Simulation summary

Formula & Symmetry & measured & Theory & Result \\
\hline
C12H8F12I2N2 & P-1, No. 2 & - & r²SCAN+rVV10 shifted to the HSE06 gap & principal refractive index at 589 nm (30° from b) 1.55; principal index of refraction at λ = 589 nm with vibration direction 37° from c 1.57; refractive index at 589 nm for light polarized at 49° to a 1.79 \\
silver palladium bromide Ag3PdBr7 & Cm, No. 8 & - & r²SCAN+rVV10 shifted to the HSE06 gap & principal index of refraction at λ = 589 nm with vibration direction 51° from c 1.99; refractive index along the b axis at 589 nm 2.49; refractive index at 589 nm for light polarized at 20° to a 2.48 \\
K3SbSeS3 & R3c, No. 161 & - & r²SCAN+rVV10 shifted to the HSE06 gap & index of refraction at 589 nm for light polarized perpendicular to the c-axis 2.12; index of refraction along c at a wavelength of 589 nm 2.21 \\
SrZnAsBr & R-3m & - & r²SCAN+rVV10 shifted to the HSE06 gap & index of refraction at 589 nm for light polarized perpendicular to the c-axis 3.20; index of refraction along c at a wavelength of 589 nm 2.60 \\
rubidium plutonium chloride RbPu2Cl7 & Cmmm, No. 65 & RbPu2Cl7 (phase not stated): refractive index = 1.8 (at 589 nm) & r²SCAN+rVV10 shifted to the HSE06 gap & a-axis refractive index at 589 nm 1.71; refractive index along the b axis at 589 nm 1.73; index of refraction along c at a wavelength of 589 nm 1.70 \\
rubidium thallium bismuth bromide RbTl2BiBr6 & R3, No. 146 & - & r²SCAN shifted to the HSE06 gap with spin–orbit coupling & index of refraction at 589 nm for light polarized perpendicular to the c-axis 2.21; index of refraction along c at a wavelength of 589 nm 2.17 \\
BiMgRuO6 & P-31c & - & r²SCAN shifted to the HSE06 gap & index of refraction at 589 nm for light polarized perpendicular to the c-axis 4.20; index of refraction along c at a wavelength of 589 nm 2.78 \\
calcium iron tungsten oxide Ca3Fe2W2O12 & Pm, No. 6 & - & r²SCAN+U shifted to the HSE06 gap & refractive index at 589 nm for light polarized at 43° to a 2.31; refractive index along the b axis at 589 nm 2.32; principal index of refraction at λ = 589 nm with vibration direction 43° from c 2.32 \\
potassium lanthanum cerium sulfide K3LaCe2S6 & C2/m, No. 12 & - & r²SCAN+rVV10 shifted to the HSE06 gap & index of refraction at 589 nm for light polarized perpendicular to the ab-plane 1.98; refractive index along the b axis at 589 nm 2.10; a-axis refractive index at 589 nm 2.10 \\
C8H12N2O5 & P-1, No. 2 & - & r²SCAN+rVV10 shifted to the HSE06 gap & principal refractive index at 589 nm (54° from b) 1.53; refractive index at 589 nm for light polarized at 27° to a 1.60; principal refractive index at 589 nm (37° from b) 1.69 \\
MgGe(BO3)2 & R-3 & - & r²SCAN shifted to the HSE06 gap & index of refraction at 589 nm for light polarized perpendicular to the c-axis 1.78; index of refraction along c at a wavelength of 589 nm 1.70 \\
lithium yttrium actinium telluride Li2YAcTe4 & P2/m, No. 10 & - & r²SCAN+rVV10 shifted to the HSE06 gap & n(589 nm) for E ⊥ bc 2.95; refractive index along the b axis at 589 nm 3.07; index of refraction along c at a wavelength of 589 nm 3.09 \\
HgUO2(TeO3)2 & C2/m, No. 12 & - & r²SCAN+rVV10 shifted to the HSE06 gap & refractive index along the b axis at 589 nm 2.05; index of refraction at 589 nm approximately perpendicular to the bc-plane 2.05; principal index of refraction at λ = 589 nm with vibration direction 5° from c 2.15 \\
C10H9N3OS & P-1, No. 2 & - & r²SCAN+rVV10 shifted to the HSE06 gap & principal refractive index at 589 nm (23° from b) 1.55; principal index of refraction at λ = 589 nm with vibration direction 54° from c 2.06; principal index of refraction at λ = 589 nm with vibration direction 39° from c 2.19 \\
YAg2AsSe4 & P2/m, No. 10 & - & r²SCAN shifted to the HSE06 gap & index of refraction at 589 nm approximately perpendicular to the bc-plane 4.88; principal index of refraction at λ = 589 nm with vibration direction 5° from c 5.64; refractive index along the b axis at 589 nm 6.06 \\
CsPSeS2 & Immm, No. 71 & - & r²SCAN+rVV10 shifted to the HSE06 gap & a-axis refractive index at 589 nm 2.28; refractive index along the b axis at 589 nm 2.15; index of refraction along c at a wavelength of 589 nm 2.35 \\